The band of the O-H stretch of hydrogen-bonded OH2 bonded to Y (one mode per cell) at the reacting site before the step Y-O-H* + HfCl4 → Y-O-HfCl3* + HCl (earlier: YCp3 binds at O-H and loses Cp as CpH, then H2O replaces the grafted group's Cp with OH, releasing CpH (twice)) on α-cristobalite SiO2(101) with a single-silanol density of 4.9 nm⁻² (1.6 nm² supercell) was studied in DFT (PBEsol) (remark: not checked against measurements; one OH had gained or lost an atom beforehand, which the equation doesn't show; rough, from few k-points), where its infrared intensity (per cell, summed over both in-plane directions) equals 890 km/mol.
Within DFT (PBEsol), the band of the bend of SiH bonded to three Si (8 modes per cell) at the reacting site after the step BCl3(g) → BCl2* + Cl* (at two bonded surface atoms (bare Si and bare Si)) on otherwise hydrogen-covered silicon (110) face (1.3 nm² supercell) (remark: not checked against measurements; the product may have lower forms; rough, from few k-points) is found to have an infrared intensity (per cell, summed over both in-plane directions) of 2000 km/mol.
Within rev-vdW-DF2, the band of the symmetric C-H stretch of CH3 bonded to C (3 modes per cell) at the reacting site after the step O-H* + Si(OEt)4 → O-Si(OEt)3* + EtOH on a-InGaZnO4 (6.9 OH/nm²) (1.2 nm² supercell) (remark: not checked against measurements; one small patch, and a learned potential made the glass; the product may have lower forms) is found to have an infrared intensity (per cell, field normal to the surface) of 3.4 km/mol.
The band of the bend of GeH bonded to Ge and two Si (2 modes per cell) at the reacting site before the step O-H* + SiMe3(NMe2) → O-SiMe3* + HNMe2 on Si0.5Ge0.5(100) with OH on the Si atom and H on the Ge atom of every dimer, alternating sides along the row (1.2 nm² supercell) was studied in DFT (PBEsol) (remark: not checked against measurements; one random arrangement of the alloy; rough, from few k-points), where its infrared intensity (per cell, summed over both in-plane directions) equals 820 km/mol.
The band of the twist of CH2 bonded to C and S (mixed with the rock of CH3 bonded to C; the lower in wavenumber of 2 such; one mode per cell) at the reacting site after the step EtSH → SEt* + H* (EtSH dissociates at a bond to H) on bare Cu(111) (0.9 nm² cell) was studied in r2SCAN+rVV10 (remark: not checked against measurements; the product may have lower forms), where its infrared intensity (per cell, field normal to the surface) equals 0.1 km/mol.
The band of the umbrella of CH3 bonded to N (mixed with the antisymmetric deformation of CH3 bonded to N; 7 modes per cell) at the reacting site after the step Hf(NMe2)4 → Hf(NMe2)3* + NMe2* on Ru(0001), with a quarter layer of O in hcp hollows (2×2) (1.0 nm² cell) was studied in DFT (PBEsol) (remark: not checked against measurements; the product may have lower forms), where its infrared intensity (per cell, field normal to the surface) equals 2.3 km/mol.
Within DFT (PBEsol), the band of the antisymmetric deformation of CH3 bonded to Si (mixed with the umbrella of CH3 bonded to N; 6 modes per cell) at the reacting site after the step SiMe3(NMe2) → SiMe3* + NMe2* on clean (010) surface of the β polymorph of Ga2O3 (1.4 nm² supercell) (remark: not checked against measurements; the product may have lower forms) is found to have an infrared intensity (per cell, field normal to the surface) of 7.3 km/mol.
Within HSE06-D3(BJ), the band of the antisymmetric Hf-O stretch of OH bonded to two Hf (mixed with the symmetric Hf-O stretch of OH bonded to two Hf; bend of OH bonded to two Hf; 4 modes per cell) on hydroxylated monoclinic HfO2(001) slab carrying 7.6 bridging OH groups per square nanometer (1.1 nm² supercell) (remark: not checked against measurements; less sure, as it couples to atoms that were held) is found to have an infrared intensity (per cell, field normal to the surface) of 2.1 km/mol.